{"compound": "Ru(0001)-(2×2) with 0.25 ML of O in hcp sites", "system": "surface Ru atom (bonded to O and 9 Ru, and to In of the adsorbate; 1.2 Å below the adsorbate-free surface's top heavy atom; one of 3 alike) beside intact adsorbed InMe3, coverage 0.99 per nm²", "method": "PBEsol ΔSCF on r2SCAN+rVV10 geometries", "remark": "its lab check passed, but had no case like this; at best metastable, as a reacted form is lower", "Ru 3d5/2 core-level binding energy (CLBE, Fermi-level reference, aligned to one measured peak) [eV]": 280.06, "Ru 3d5/2 BE shift from the substrate signal [eV]": 0.07}
{"compound": "free-standing (100) slab of antipolar orthorhombic (Pbca) HfO2 with 6 cation layers", "system": "indexed on a 10.0 × 5.2 × 5.0 Å cell, with 2 HF taken up on each face per 26 Å² cell", "method": "r2SCAN+rVV10", "remark": "not checked against measurements; sensitive to the arrangement of H; the k-mesh can miss a band edge", "Eea relative to the bulk conduction-band edge (mean of both sides) [eV]": 3.19}
{"compound": "reaction [WO4]²⁻ + C2H2O4 ⇌ [WO2(C2O4)(OH)2]²⁻ in aqueous solution", "system": "ligand, in any protonation state: oxalate", "method": "ωB97M-V/SMD//B3LYP-D4 with no outer waters", "remark": "not checked against measurements, and ωB97M-V/SMD's mean absolute error on binding constants is 8.1 log units", "logarithm of the equilibrium constant (log_10 K) at 25 °C": 15.9, "standard-state reaction Gibbs free energy (25 °C) [kJ/mol]": -90.7}
{"compound": "the gas-phase dissociative ionization e⁻ + Ru(C4H6)(CO)3 → Ru(CO)3⁺ + 1,3-C4H6 + 2 e⁻", "system": "ligand: butadiene", "method": "B2GP-PLYP-D3(BJ)//ωB97X-D3(BJ)", "remark": "not checked against measurements", "0 K thermochemical threshold energy [eV]": 10.69}
{"compound": "transfer of the cyclic ligand from Ru(cyclo[CH2CHCHCHCHCH])* to the Al-terminated RuAl(100) surface, leaving a bare Ru adatom", "method": "rev-vdW-DF2", "remark": "DFT didn't follow the whole path", "r(Ru···C) of the scissile bond in the transition structure [Å]": 3.21, "magnitude of the TS imaginary frequency with the slab atoms held fixed [cm^-1]": 76, "net Bader charge of the adsorbate at the transition state [e]": -3.37, "ZPVE correction to the forward barrier height [eV]": -0.08}
{"compound": "H interstitial defect in the vicinity of the nitrided SiO2/4H-SiC{0001} polar-face interface", "system": "4.9 Å into the 4H-SiC from interface 1, the Si face, (0001), of 4H-SiC against nitrided SiO2, bonded to 1 C + 1 Si at charge +1, bonded to 4 Si at charge -1", "method": "r²SCAN", "remark": "one site in one model; its depth differs with its charge; the same calculation in HSE06 missed its lab check", "position of the +1/-1 charge transition level relative to the valence-band maximum of 4H-SiC [eV]": 1.39}
{"compound": "gas-phase dissociative electron attachment e⁻ + Nb(NtBu)(NEt2)3 → Nb(NtBu)(NEt2)2 + NEt2⁻", "method": "r2SCAN-D4//ωB97X-D3(BJ)", "remark": "not checked against measurements", "0 K thermochemical threshold energy [eV]": 2.73}
{"compound": "a-Al2O3/a-SiO2 stack", "system": "O atom (bonded to 2 Si at 1.58 to 1.62 Å with an angle of 137°; 0.8 Å into the amorphous SiO2 from the interface) in a stack", "method": "r2SCAN ΔSCF on HSE06 geometries", "remark": "atoms' shifts narrowly missed their lab check; one small model of the interface; includes this model's interface dipole", "O 1s binding energy shift relative to the average inside the amorphous Al2O3 [eV]": 1.66}